* NaMnGe in P4/nmm: r2SCAN computed electronic band gap 0.00 eV
* Cs3PO3S in P2_1/m: G0W0 from r²SCAN, before the exciton computed G0W0 band gap without excitonic effects 5.49 eV
* VSiP in P4/nmm: r2SCAN average volume per atom 13.2 Å³/atom
* Cs2KCrF5 in I4/mmm: r²SCAN+U+rVV10 total magnetic moment per atom 0.00 μB per atom